Relaxed structures from a DFT study of Mo at the coincidence interface of Ir(111) with β-Si3N4(0001)

They can include metastable forms and reference structures, such as a clean host or a free molecule. Learned potentials proposed many of the starting structures, and made any amorphous part.

A periodic cell (Ir124MoN96Si72), relaxed in r2SCAN with the first 67 atoms held:
293
Lattice="13.5935 0 0 -6.7967 11.7723 0 -0.6622 -0.2067 22.9038" pbc="T T T"
Ir -0.175 1.789 1.442
Ir 5.171 1.795 1.435
Ir 10.735 1.868 1.389
Ir 0.954 4.197 1.37
Ir -2.969 6.338 1.383
Ir -3.002 11.196 1.44
Ir -0.253 11.193 1.434
Ir 9.219 4.051 1.47
Ir 7.773 6.46 1.53
Ir -0.32 6.565 1.455
Ir 2.485 6.605 1.521
Ir 5.256 11.116 1.526
Ir -1.621 4.132 1.635
Ir 3.691 4.161 1.587
Ir 6.486 4.155 1.584
Ir -4.312 8.729 1.578
Ir 1.13 8.877 1.57
Ir 3.842 8.855 1.643
Ir -5.702 11.151 1.582
Ir 2.544 11.29 1.57
Ir 2.469 1.737 1.694
Ir 7.839 1.787 1.68
Ir 5.148 6.513 1.658
Ir 6.515 8.815 1.656
Ir -1.596 8.893 1.679
Si 2.797 -0.15 20.997
N 4.523 0.003 20.964
N 11.264 1.145 21
N 2.027 1.412 20.97
N 6.979 1.462 20.963
Si 5.244 1.575 20.997
N 0.154 5.288 21.009
N 8.917 5.367 21.014
N -2.249 8.92 20.965
N 1.953 9.21 21.017
N 6.962 9.413 21.047
Si -1.275 10.36 20.984
Si -1.239 2.528 21.108
Si 9.57 3.732 21.108
N 4.636 4.958 21.062
Si -1.589 5.54 21.111
Si 5.614 6.447 21.135
Si 2.742 7.613 21.112
Si 5.185 9.518 21.121
N -2.284 3.933 21.216
N 4.514 7.858 21.194
N 8.872 -0.081 22.366
Si 10.645 0.282 22.378
Si 7.887 1.444 22.43
Si 1.595 2.211 22.436
N 4.719 2.359 22.413
N 2.426 3.825 22.381
Si 4.23 4.003 22.446
Si 1.222 5.179 22.379
Si 8.481 6.345 22.387
N 6.786 6.453 22.375
N 2.162 6.594 22.355
N -4.546 8.063 22.375
Si -2.733 8.147 22.429
Si -5.604 9.538 22.435
Si 1.342 10.043 22.408
N -0.333 10.408 22.403
N 4.593 10.528 22.363
N -4.419 10.777 22.409
N -0.151 2.511 22.5
N 9.013 2.805 22.5
N -2.12 6.487 22.5
Ir 11.982 1.028 3.636
Ir 1.073 5.694 3.633
Ir 9.275 5.688 3.648
Ir 3.862 0.97 3.74
Ir 6.499 0.971 3.744
Ir 5.147 3.346 3.746
Ir -4.331 10.396 3.743
Ir 1.108 10.445 3.741
Ir -1.624 10.467 3.74
Ir 1.073 0.992 3.804
Ir 9.279 1.035 3.809
Ir -0.259 3.345 3.789
Ir 2.424 3.343 3.828
Ir 7.904 3.369 3.786
Ir 10.619 3.366 3.809
Ir -1.614 5.699 3.786
Ir 3.772 5.713 3.782
Ir 6.528 5.689 3.788
Ir -2.969 8.035 3.807
Ir -0.25 8.048 3.774
Ir 7.904 8.029 3.769
Ir 2.435 8.077 3.772
Ir 5.169 8.065 3.826
Ir 6.549 10.425 3.803
Ir 3.839 10.457 3.763
Ir 7.905 0.227 5.94
Ir -4.363 7.264 5.949
Ir -0.277 0.207 6.021
Ir 2.436 0.214 5.981
Ir 5.163 0.221 5.993
Ir 10.635 0.207 5.99
Ir -1.634 2.556 5.961
Ir 1.08 2.555 6.016
Ir 3.823 2.566 5.955
Ir 6.546 2.568 5.971
Ir 9.262 2.59 6.006
Ir -2.996 4.938 5.979
Ir -0.245 4.917 5.973
Ir 2.449 4.929 5.972
Ir 5.154 4.904 5.969
Ir 7.883 4.939 5.989
Ir -1.611 7.26 5.959
Ir 1.123 7.277 5.977
Ir 3.799 7.28 6.011
Ir 6.526 7.266 6.013
Ir -5.695 9.615 5.962
Ir -2.994 9.628 5.959
Ir -0.265 9.634 5.953
Ir 2.455 9.64 5.969
Ir 5.183 9.635 6.025
Ir -0.249 6.49 8.142
Ir -1.63 8.825 8.122
Ir 1.091 8.844 8.145
Ir -2.985 11.177 8.134
Ir -0.193 11.255 8.145
Ir 5.182 1.79 8.174
Ir 7.911 1.8 8.186
Ir 10.648 1.804 8.22
Ir 1.091 4.148 8.203
Ir 3.795 4.128 8.171
Ir 6.537 4.135 8.184
Ir -1.609 4.154 8.161
Ir 9.263 4.163 8.224
Ir -3.052 6.537 8.19
Ir 5.151 6.463 8.184
Ir -4.357 8.833 8.232
Ir 3.793 8.838 8.193
Ir 6.516 8.844 8.223
Ir -5.71 11.227 8.231
Ir 2.478 11.209 8.15
Ir 2.444 1.738 8.269
Ir -0.264 1.752 8.264
Ir 2.419 6.487 8.345
Ir 7.901 6.526 8.261
Ir 5.168 11.168 8.324
Ir -1.491 10.418 10.175
Ir 9.284 1.002 10.332
Ir 2.456 3.35 10.328
Ir -1.683 5.856 10.253
Ir -0.285 8.037 10.293
Ir 5.067 7.982 10.335
Ir 3.927 0.916 10.383
Ir 6.723 0.981 10.445
Ir -0.208 3.242 10.428
Ir 5.211 3.289 10.41
Ir 7.949 3.362 10.419
Ir 10.694 3.429 10.411
Ir 6.529 5.689 10.386
Ir 1.166 10.395 10.358
Ir -4.325 10.46 10.355
Ir 11.905 0.934 10.486
Ir 3.813 5.565 10.485
Ir 9.212 5.808 10.502
Ir 7.835 8.117 10.487
Ir 6.587 10.45 10.509
Mo 1.15 1.052 10.57
Ir 0.962 5.625 10.567
Ir -2.927 8.204 10.589
Ir 2.31 8.003 10.664
Ir 3.8 10.35 10.666
N 2.168 9.661 11.969
Si 5.184 1.843 12.411
N 7.01 9.315 12.358
Si 5.243 9.521 12.444
Si -1.426 10.39 12.439
N 4.332 0.214 12.496
N 11.563 1.097 12.512
N 1.68 1.232 12.494
N 6.816 1.343 12.506
Si -1.174 2.573 12.502
Si 9.382 3.76 12.452
N -2.391 3.868 12.502
N 0.15 5.412 12.52
N 8.993 5.415 12.525
Si -1.573 5.522 12.498
Si 5.791 6.307 12.474
Si 3.228 6.897 12.507
N 4.782 7.819 12.471
N -2.335 8.908 12.495
Si -4.174 11.533 12.462
N 4.261 5.401 12.652
Si 1.549 10.22 13.644
N 9.074 0.047 13.689
N -0.242 10.33 13.748
Si 10.857 0.213 13.786
Si 7.958 1.421 13.779
Si 1.467 2.297 13.844
N 2.206 3.903 13.766
N -4.569 7.867 13.831
Si -5.587 9.287 13.813
N 4.714 2.636 13.881
N 8.952 2.873 13.877
Si 3.918 4.187 13.888
Si 1.156 5.334 13.869
Si 8.391 6.249 13.877
N -2.093 6.411 13.906
N 2.239 6.739 13.909
Si -2.818 8.017 13.851
N 4.757 10.358 13.882
N -4.573 10.692 13.914
N -0.234 2.603 13.958
N 6.639 6.322 13.954
N 2.006 9.313 15.141
N 4.521 0.016 15.214
Si -1.227 10.331 15.237
N 11.321 1.049 15.278
N 2.007 1.444 15.287
N 6.995 1.447 15.265
Si 5.236 1.66 15.264
Si -1.262 2.504 15.337
Si 9.521 3.74 15.304
N -2.309 3.926 15.298
N 4.489 5.002 15.336
N 0.185 5.386 15.325
N 8.837 5.365 15.328
Si -1.583 5.548 15.33
Si 5.56 6.41 15.333
Si 2.733 7.689 15.267
N 4.511 7.851 15.251
N -2.266 8.889 15.284
N 6.998 9.287 15.272
Si 5.242 9.472 15.3
Si -4.05 11.598 15.296
Si 1.534 10.159 16.638
N 9.045 0.006 16.67
Si 10.81 0.19 16.705
Si 7.996 1.44 16.694
Si 1.519 2.32 16.722
N 4.75 2.51 16.718
N 9.027 2.885 16.746
N 2.241 3.945 16.727
Si 1.199 5.39 16.735
Si 8.325 6.233 16.743
N 2.218 6.85 16.723
N -4.55 7.856 16.731
Si -2.784 8.043 16.72
Si -5.598 9.287 16.717
N -0.233 10.317 16.671
N 4.745 10.34 16.735
N -4.566 10.739 16.724
N -0.251 2.483 16.765
Si 4.007 4.126 16.754
N -2.058 6.421 16.764
N 6.552 6.406 16.767
N 4.517 0.006 18.116
N 7.01 1.457 18.138
Si 5.237 1.63 18.144
N -2.265 8.893 18.148
N 2.014 9.294 18.108
Si -1.231 10.343 18.12
N 11.321 1.043 18.151
N 2.008 1.446 18.152
Si -1.245 2.492 18.2
Si 9.541 3.745 18.19
N -2.286 3.929 18.218
N 4.528 4.979 18.192
N 0.205 5.396 18.172
N 8.802 5.358 18.177
Si -1.564 5.553 18.2
Si 5.559 6.429 18.208
Si 2.746 7.676 18.171
N 4.511 7.858 18.197
N 6.997 9.314 18.163
Si 5.227 9.48 18.186
Si -4.049 11.594 18.151
N 9.05 0 19.613
Si 10.815 0.194 19.587
Si 8.012 1.447 19.571
Si 1.52 2.32 19.585
N -0.252 2.482 19.64
N 4.747 2.496 19.581
N 9.04 2.896 19.635
N 2.254 3.944 19.645
Si 4.036 4.119 19.626
Si 1.201 5.38 19.599
Si 8.32 6.23 19.605
N -2.048 6.415 19.641
N 6.561 6.431 19.635
N 2.249 6.809 19.607
N -4.559 7.859 19.637
Si -2.785 8.034 19.579
Si -5.606 9.311 19.607
Si 1.523 10.142 19.566
N -0.236 10.332 19.555
N 4.727 10.345 19.617
N -4.554 10.736 19.582

A periodic cell (Ir124MoN96Si72), relaxed in r2SCAN with the first 67 atoms held:
293
Lattice="13.5935 0 0 -6.7967 11.7723 0 -0.6622 -0.2067 22.9038" pbc="T T T"
Ir -0.175 1.789 1.442
Ir 5.171 1.795 1.435
Ir 10.735 1.868 1.389
Ir 0.954 4.197 1.37
Ir -2.969 6.338 1.383
Ir -3.002 11.196 1.44
Ir -0.253 11.193 1.434
Ir 9.219 4.051 1.47
Ir 7.773 6.46 1.53
Ir -0.32 6.565 1.455
Ir 2.485 6.605 1.521
Ir 5.256 11.116 1.526
Ir -1.621 4.132 1.635
Ir 3.691 4.161 1.587
Ir 6.486 4.155 1.584
Ir -4.312 8.729 1.578
Ir 1.13 8.877 1.57
Ir 3.842 8.855 1.643
Ir -5.702 11.151 1.582
Ir 2.544 11.29 1.57
Ir 2.469 1.737 1.694
Ir 7.839 1.787 1.68
Ir 5.148 6.513 1.658
Ir 6.515 8.815 1.656
Ir -1.596 8.893 1.679
Si 2.797 -0.15 20.997
N 4.523 0.003 20.964
N 11.264 1.145 21
N 2.027 1.412 20.97
N 6.979 1.462 20.963
Si 5.244 1.575 20.997
N 0.154 5.288 21.009
N 8.917 5.367 21.014
N -2.249 8.92 20.965
N 1.953 9.21 21.017
N 6.962 9.413 21.047
Si -1.275 10.36 20.984
Si -1.239 2.528 21.108
Si 9.57 3.732 21.108
N 4.636 4.958 21.062
Si -1.589 5.54 21.111
Si 5.614 6.447 21.135
Si 2.742 7.613 21.112
Si 5.185 9.518 21.121
N -2.284 3.933 21.216
N 4.514 7.858 21.194
N 8.872 -0.081 22.366
Si 10.645 0.282 22.378
Si 7.887 1.444 22.43
Si 1.595 2.211 22.436
N 4.719 2.359 22.413
N 2.426 3.825 22.381
Si 4.23 4.003 22.446
Si 1.222 5.179 22.379
Si 8.481 6.345 22.387
N 6.786 6.453 22.375
N 2.162 6.594 22.355
N -4.546 8.063 22.375
Si -2.733 8.147 22.429
Si -5.604 9.538 22.435
Si 1.342 10.043 22.408
N -0.333 10.408 22.403
N 4.593 10.528 22.363
N -4.419 10.777 22.409
N -0.151 2.511 22.5
N 9.013 2.805 22.5
N -2.12 6.487 22.5
Ir 11.981 1.026 3.64
Ir 1.071 5.691 3.633
Ir 9.275 5.686 3.647
Ir 3.863 0.969 3.741
Ir 6.497 0.969 3.743
Ir 5.145 3.344 3.749
Ir -4.332 10.391 3.742
Ir 1.108 10.444 3.739
Ir -1.624 10.465 3.741
Ir 1.073 0.988 3.8
Ir 9.28 1.031 3.808
Ir -0.262 3.343 3.789
Ir 2.428 3.341 3.832
Ir 7.904 3.367 3.787
Ir 10.626 3.363 3.814
Ir -1.615 5.695 3.786
Ir 3.774 5.708 3.781
Ir 6.528 5.685 3.789
Ir -2.969 8.032 3.809
Ir -0.251 8.046 3.773
Ir 7.906 8.028 3.77
Ir 2.435 8.075 3.77
Ir 5.169 8.058 3.822
Ir 6.553 10.422 3.806
Ir 3.839 10.455 3.763
Ir 7.905 0.224 5.939
Ir -0.283 0.202 6.019
Ir 2.434 0.21 5.98
Ir 5.166 0.217 5.992
Ir 10.634 0.203 5.99
Ir -1.625 2.542 5.982
Ir 1.09 2.561 5.996
Ir 3.81 2.555 5.98
Ir 6.541 2.565 5.968
Ir 9.245 2.595 5.984
Ir -2.993 4.931 5.987
Ir -0.245 4.914 5.974
Ir 2.451 4.931 5.968
Ir 5.15 4.902 5.975
Ir 7.883 4.937 5.989
Ir -4.364 7.264 5.955
Ir -1.61 7.256 5.958
Ir 1.124 7.273 5.976
Ir 3.799 7.277 6.008
Ir 6.526 7.263 6.015
Ir -5.699 9.625 5.983
Ir -2.993 9.623 5.956
Ir -0.266 9.63 5.952
Ir 2.457 9.636 5.969
Ir 5.18 9.616 6.003
Ir -0.252 6.487 8.14
Ir -1.63 8.82 8.122
Ir 1.094 8.84 8.142
Ir -2.985 11.178 8.133
Ir 2.477 11.206 8.142
Ir -0.189 11.251 8.144
Ir 2.471 1.752 8.231
Ir 5.19 1.784 8.176
Ir 7.921 1.796 8.184
Ir 10.661 1.784 8.243
Ir -1.606 4.143 8.158
Ir 1.088 4.137 8.21
Ir 3.792 4.134 8.185
Ir 6.541 4.129 8.186
Ir 9.263 4.153 8.223
Ir -3.047 6.531 8.2
Ir 5.151 6.465 8.188
Ir -4.353 8.826 8.231
Ir 3.793 8.833 8.191
Ir 6.508 8.843 8.229
Ir -5.716 11.212 8.22
Ir -0.285 1.755 8.26
Ir 2.417 6.484 8.345
Ir 7.901 6.517 8.257
Ir 5.162 11.184 8.359
Ir -1.67 5.817 10.249
Ir -1.485 10.408 10.173
Ir 9.298 0.975 10.321
Ir 2.448 3.329 10.337
Ir -0.293 8.029 10.292
Ir 5.071 7.99 10.334
Ir -4.339 10.453 10.349
Ir 3.942 0.902 10.396
Ir 6.701 0.976 10.446
Ir -0.248 3.263 10.413
Ir 5.21 3.279 10.409
Ir 7.951 3.352 10.42
Ir 10.68 3.424 10.41
Ir 6.529 5.683 10.387
Ir 1.165 10.377 10.355
Mo 11.931 0.907 10.544
Ir 1.153 1.041 10.501
Ir 3.806 5.552 10.478
Ir 9.205 5.81 10.506
Ir 7.856 8.088 10.487
Ir 6.589 10.429 10.512
Ir 0.971 5.63 10.592
Ir -2.936 8.207 10.592
Ir 2.296 7.972 10.667
Ir 3.786 10.36 10.659
N 2.172 9.656 11.972
Si 5.175 1.839 12.418
Si 9.361 3.77 12.449
N 7.008 9.32 12.368
Si 5.245 9.532 12.441
Si -1.43 10.392 12.44
N 4.328 0.204 12.49
N 11.589 1.095 12.495
N 1.706 1.248 12.498
N 6.809 1.34 12.509
Si -1.172 2.63 12.512
N -2.414 3.881 12.516
N 0.144 5.43 12.531
N 8.982 5.426 12.527
Si -1.581 5.536 12.501
Si 5.788 6.316 12.471
Si 3.228 6.903 12.515
N 4.778 7.829 12.471
N -2.336 8.908 12.493
Si -4.201 11.557 12.453
N 4.257 5.409 12.649
Si 1.552 10.225 13.638
N 9.082 0.06 13.68
N -0.24 10.334 13.746
Si 10.861 0.224 13.802
Si 7.954 1.427 13.777
Si 1.468 2.303 13.822
N 2.202 3.919 13.77
N -4.572 7.874 13.835
Si -5.586 9.296 13.814
N 4.711 2.643 13.883
N 8.949 2.879 13.877
Si 3.913 4.195 13.888
Si 1.156 5.345 13.877
Si 8.386 6.259 13.879
N -2.099 6.42 13.91
N 2.239 6.75 13.914
Si -2.823 8.026 13.854
N 4.763 10.375 13.882
N -4.57 10.695 13.909
N -0.238 2.619 13.96
N 6.634 6.332 13.953
N 2.009 9.324 15.141
N 4.521 0.023 15.211
Si -1.227 10.338 15.236
N 11.323 1.059 15.285
N 2.004 1.452 15.277
N 6.994 1.451 15.265
Si 5.234 1.666 15.265
Si -1.261 2.517 15.342
Si 9.518 3.747 15.304
N -2.312 3.935 15.301
N 4.488 5.009 15.336
N 0.182 5.396 15.33
N 8.833 5.371 15.328
Si -1.586 5.557 15.333
Si 5.558 6.418 15.334
Si 2.734 7.699 15.27
N 4.511 7.861 15.251
N -2.266 8.896 15.286
N 6.999 9.294 15.274
Si 5.245 9.482 15.301
Si -4.052 11.605 15.288
Si 1.534 10.165 16.638
N 9.046 0.012 16.67
Si 10.81 0.196 16.71
Si 7.995 1.446 16.694
Si 1.521 2.325 16.715
N 4.751 2.516 16.719
N 9.026 2.89 16.745
N 2.241 3.952 16.727
Si 1.198 5.396 16.737
Si 8.323 6.239 16.744
N 2.217 6.857 16.724
N -4.551 7.862 16.732
Si -2.785 8.049 16.721
Si -5.598 9.294 16.716
N -0.233 10.323 16.672
N 4.746 10.348 16.735
N -4.566 10.745 16.72
N -0.25 2.49 16.766
Si 4.007 4.132 16.754
N -2.06 6.428 16.767
N 6.551 6.412 16.767
N 4.517 0.01 18.115
N 2.008 1.45 18.148
N 7.01 1.461 18.138
Si 5.237 1.633 18.143
N -2.265 8.898 18.149
N 2.014 9.299 18.108
Si -1.231 10.347 18.12
Si -4.049 11.598 18.148
N 11.321 1.048 18.154
Si -1.244 2.496 18.202
Si 9.541 3.748 18.19
N -2.286 3.933 18.218
N 4.528 4.983 18.192
N 0.205 5.4 18.173
N 8.801 5.362 18.177
Si -1.564 5.556 18.201
Si 5.559 6.433 18.209
Si 2.747 7.68 18.172
N 4.511 7.863 18.197
N 6.997 9.319 18.163
Si 5.228 9.484 18.186
N 9.05 0.002 19.613
Si 10.815 0.196 19.588
Si 8.012 1.449 19.571
Si 1.521 2.321 19.584
N -0.251 2.484 19.641
N 4.747 2.498 19.582
N 9.04 2.898 19.634
N 2.254 3.946 19.645
Si 4.036 4.12 19.625
Si 1.202 5.381 19.6
Si 8.32 6.232 19.606
N -2.048 6.417 19.642
N 6.561 6.433 19.636
N 2.249 6.811 19.607
N -4.559 7.861 19.637
Si -2.785 8.036 19.579
Si -5.606 9.314 19.606
Si 1.523 10.144 19.567
N -0.236 10.334 19.556
N 4.727 10.347 19.617
N -4.554 10.739 19.58

A periodic cell (Ir124MoN96Si72), relaxed in r2SCAN with the first 67 atoms held:
293
Lattice="13.5935 0 0 -6.7967 11.7723 0 -0.6622 -0.2067 22.9038" pbc="T T T"
Ir -0.175 1.789 1.442
Ir 5.171 1.795 1.435
Ir 10.735 1.868 1.389
Ir 0.954 4.197 1.37
Ir -2.969 6.338 1.383
Ir -3.002 11.196 1.44
Ir -0.253 11.193 1.434
Ir 9.219 4.051 1.47
Ir 7.773 6.46 1.53
Ir -0.32 6.565 1.455
Ir 2.485 6.605 1.521
Ir 5.256 11.116 1.526
Ir -1.621 4.132 1.635
Ir 3.691 4.161 1.587
Ir 6.486 4.155 1.584
Ir -4.312 8.729 1.578
Ir 1.13 8.877 1.57
Ir 3.842 8.855 1.643
Ir -5.702 11.151 1.582
Ir 2.544 11.29 1.57
Ir 2.469 1.737 1.694
Ir 7.839 1.787 1.68
Ir 5.148 6.513 1.658
Ir 6.515 8.815 1.656
Ir -1.596 8.893 1.679
Si 2.797 -0.15 20.997
N 4.523 0.003 20.964
N 11.264 1.145 21
N 2.027 1.412 20.97
N 6.979 1.462 20.963
Si 5.244 1.575 20.997
N 0.154 5.288 21.009
N 8.917 5.367 21.014
N -2.249 8.92 20.965
N 1.953 9.21 21.017
N 6.962 9.413 21.047
Si -1.275 10.36 20.984
Si -1.239 2.528 21.108
Si 9.57 3.732 21.108
N 4.636 4.958 21.062
Si -1.589 5.54 21.111
Si 5.614 6.447 21.135
Si 2.742 7.613 21.112
Si 5.185 9.518 21.121
N -2.284 3.933 21.216
N 4.514 7.858 21.194
N 8.872 -0.081 22.366
Si 10.645 0.282 22.378
Si 7.887 1.444 22.43
Si 1.595 2.211 22.436
N 4.719 2.359 22.413
N 2.426 3.825 22.381
Si 4.23 4.003 22.446
Si 1.222 5.179 22.379
Si 8.481 6.345 22.387
N 6.786 6.453 22.375
N 2.162 6.594 22.355
N -4.546 8.063 22.375
Si -2.733 8.147 22.429
Si -5.604 9.538 22.435
Si 1.342 10.043 22.408
N -0.333 10.408 22.403
N 4.593 10.528 22.363
N -4.419 10.777 22.409
N -0.151 2.511 22.5
N 9.013 2.805 22.5
N -2.12 6.487 22.5
Ir 11.98 1.03 3.637
Ir 1.07 5.695 3.634
Ir 9.275 5.689 3.648
Ir 3.865 0.975 3.747
Ir 6.494 0.971 3.747
Ir -4.331 10.397 3.746
Ir 1.105 10.448 3.742
Ir -1.625 10.453 3.731
Ir 1.074 0.995 3.804
Ir 9.275 1.037 3.812
Ir -0.263 3.345 3.788
Ir 5.146 3.342 3.752
Ir 2.413 3.353 3.814
Ir 7.915 3.379 3.775
Ir 10.621 3.366 3.812
Ir -1.617 5.699 3.789
Ir 3.773 5.708 3.783
Ir 6.528 5.684 3.79
Ir -2.97 8.034 3.81
Ir -0.254 8.049 3.769
Ir 7.906 8.031 3.769
Ir 2.434 8.077 3.771
Ir 5.168 8.064 3.827
Ir 6.551 10.423 3.805
Ir 3.84 10.456 3.765
Ir 7.902 0.229 5.943
Ir -0.276 0.208 6.018
Ir 2.442 0.217 5.978
Ir 5.168 0.232 6.004
Ir 10.63 0.207 5.988
Ir -1.624 2.549 5.977
Ir 1.084 2.559 6.01
Ir 3.822 2.552 5.997
Ir 6.531 2.562 5.987
Ir 9.261 2.588 6.014
Ir -2.995 4.936 5.988
Ir -0.243 4.917 5.973
Ir 2.451 4.928 5.968
Ir 5.15 4.904 5.972
Ir 7.883 4.936 5.992
Ir -4.363 7.268 5.953
Ir -1.609 7.264 5.961
Ir 1.122 7.275 5.972
Ir 3.798 7.28 6.011
Ir 6.526 7.265 6.017
Ir -5.693 9.631 5.982
Ir -2.99 9.629 5.958
Ir -0.266 9.637 5.957
Ir 2.453 9.642 5.97
Ir 5.182 9.634 6.026
Ir -0.253 6.492 8.14
Ir -1.63 8.83 8.123
Ir 1.099 8.826 8.145
Ir -2.977 11.189 8.13
Ir -0.204 11.268 8.141
Ir 2.495 1.759 8.24
Mo 5.2 1.79 8.248
Ir 7.9 1.804 8.198
Ir 10.665 1.797 8.225
Ir 1.102 4.148 8.2
Ir 3.807 4.127 8.173
Ir 6.534 4.128 8.177
Ir -1.606 4.153 8.159
Ir 9.257 4.162 8.229
Ir -3.046 6.537 8.197
Ir 5.149 6.465 8.184
Ir -4.361 8.817 8.232
Ir 3.79 8.839 8.195
Ir 6.516 8.846 8.23
Ir -5.711 11.222 8.223
Ir 2.471 11.207 8.15
Ir -0.289 1.76 8.259
Ir 2.408 6.504 8.346
Ir 7.909 6.539 8.262
Ir 5.17 11.171 8.324
Ir -1.491 10.413 10.176
Ir 9.295 0.998 10.332
Ir 2.453 3.337 10.341
Ir -1.674 5.833 10.25
Ir -0.289 8.037 10.292
Ir 5.073 7.992 10.334
Ir -4.343 10.452 10.35
Ir 3.895 0.923 10.386
Ir 6.712 0.977 10.426
Ir -0.234 3.269 10.414
Ir 5.208 3.294 10.434
Ir 7.94 3.364 10.43
Ir 10.68 3.425 10.416
Ir 6.526 5.697 10.38
Ir 1.163 10.386 10.354
Ir 11.903 0.938 10.489
Ir 1.158 1.049 10.498
Ir 3.803 5.567 10.47
Ir 9.206 5.804 10.503
Ir 7.839 8.111 10.503
Ir 6.578 10.422 10.5
Ir 0.968 5.627 10.57
Ir -2.934 8.21 10.582
Ir 2.31 7.999 10.668
Ir 3.786 10.354 10.665
N 2.165 9.659 11.969
Si 5.167 1.817 12.42
N 7.012 9.307 12.364
Si 5.246 9.519 12.442
Si -1.432 10.381 12.441
N 4.33 0.187 12.499
N 11.573 1.092 12.51
N 1.705 1.231 12.499
N 6.808 1.344 12.499
Si -1.175 2.576 12.497
Si 9.38 3.758 12.456
N -2.396 3.867 12.505
N 0.153 5.417 12.52
N 8.991 5.413 12.526
Si -1.571 5.521 12.498
Si 5.792 6.303 12.471
Si 3.231 6.892 12.508
N 4.783 7.816 12.471
N -2.336 8.896 12.491
Si -4.201 11.54 12.459
N 4.263 5.394 12.647
Si 1.547 10.22 13.644
N 9.072 0.048 13.684
N -0.244 10.326 13.747
Si 10.858 0.211 13.783
Si 7.952 1.42 13.774
Si 1.468 2.292 13.82
N 2.205 3.907 13.767
N -4.57 7.861 13.834
Si -5.585 9.283 13.817
N -0.235 2.612 13.95
N 4.709 2.63 13.882
N 8.948 2.871 13.878
Si 3.915 4.183 13.887
Si 1.158 5.333 13.871
Si 8.389 6.246 13.878
N -2.094 6.407 13.906
N 2.243 6.739 13.909
Si -2.819 8.013 13.851
N 4.756 10.356 13.88
N -4.568 10.681 13.914
N 6.638 6.318 13.953
N 2.007 9.313 15.141
N 4.52 0.014 15.216
Si -1.228 10.329 15.237
N 11.322 1.048 15.275
N 2.005 1.443 15.277
N 6.993 1.445 15.264
Si 5.233 1.657 15.267
Si -1.26 2.505 15.33
Si 9.52 3.738 15.305
N -2.311 3.925 15.297
N 4.49 4.999 15.335
N 0.184 5.387 15.325
N 8.836 5.362 15.329
Si -1.584 5.546 15.33
Si 5.56 6.407 15.333
Si 2.734 7.689 15.267
N 4.511 7.849 15.251
N -2.265 8.886 15.283
N 6.998 9.284 15.274
Si 5.243 9.471 15.3
Si -4.053 11.598 15.29
Si 1.534 10.158 16.637
N 9.046 0.005 16.669
Si 10.811 0.19 16.702
Si 7.995 1.438 16.693
Si 1.519 2.318 16.713
N 4.75 2.51 16.719
N 9.026 2.883 16.747
N 2.241 3.945 16.726
Si 1.199 5.389 16.734
Si 8.324 6.232 16.744
N 2.218 6.85 16.723
N -4.551 7.856 16.732
Si -2.784 8.042 16.72
Si -5.598 9.287 16.717
N -0.233 10.316 16.671
N 4.745 10.34 16.733
N -4.567 10.739 16.723
N -0.252 2.483 16.76
Si 4.006 4.125 16.754
N -2.059 6.42 16.764
N 6.552 6.405 16.767
N 4.517 0.006 18.116
N 11.321 1.043 18.149
N 2.007 1.446 18.148
N 7.01 1.456 18.138
Si 5.237 1.629 18.144
N -2.264 8.893 18.147
N 2.014 9.294 18.108
Si -1.231 10.342 18.12
Si -4.05 11.594 18.149
Si -1.244 2.491 18.196
Si 9.541 3.744 18.19
N -2.286 3.929 18.217
N 4.528 4.979 18.191
N 0.205 5.395 18.172
N 8.802 5.357 18.177
Si -1.564 5.552 18.2
Si 5.559 6.428 18.208
Si 2.746 7.676 18.171
N 4.511 7.858 18.197
N 6.997 9.314 18.164
Si 5.227 9.48 18.186
N 9.051 0 19.613
Si 10.815 0.194 19.585
Si 8.012 1.446 19.571
Si 1.52 2.319 19.583
N -0.253 2.481 19.639
N 4.747 2.496 19.582
N 9.04 2.896 19.635
N 2.254 3.944 19.645
Si 4.036 4.119 19.625
Si 1.202 5.379 19.599
Si 8.32 6.23 19.605
N -2.048 6.415 19.641
N 6.561 6.431 19.635
N 2.249 6.809 19.607
N -4.559 7.859 19.637
Si -2.785 8.033 19.579
Si -5.606 9.312 19.607
Si 1.523 10.142 19.566
N -0.236 10.331 19.556
N 4.727 10.345 19.617
N -4.554 10.737 19.581
